Q: What does DFT (r2SCAN) give for hexagonal TaSi2?
A: The Si–Si nearest-neighbor distance is 2.55 Å and the shortest Ta–Si distance is 2.60 Å.

Task: estimate the r2SCAN+rVV10 result for YH2Cl in R-3m, rhombohedral.
Answer: shortest Y–H distance 2.14 Å and shortest Y–Cl distance 2.77 Å

Task: estimate the r2SCAN+rVV10 result for ordered CdTe0.75Se0.25 in R3m, rhombohedral.
Answer: shortest Cd–Se distance 2.64 Å and shortest Cd–Te distance 2.80 Å

Q: What does r2SCAN+U give for Ag6MnF12 in R-3, rhombohedral?
A: The shortest Mn–F distance is 1.83 Å and the shortest Ag–F distance is 2.17 Å.